DFT results

Task: estimate the LDA result for AgGeSeF in P4/nmm.
Answer: hole effective mass (harmonic mean over directions) 0.391 m₀